DFT results

| Crystal | Symmetry | Functional | Mean density of states in a window of roughly ±0.4 eV centred on EF [states/eV per atom] | Near-EF spin polarization [%] | Highest spin moment of any atom [μ_B] | measured |
|---|---|---|---|---|---|---|
| PtCr | P4/mmm, No. 123 | TM | 0.998 | 28.68 | 0.949 | PtCr (CuAu (L1_0) type, P4/mmm): ordered moment 2.24 μB (for Cr, 298 K, neutron diffraction) |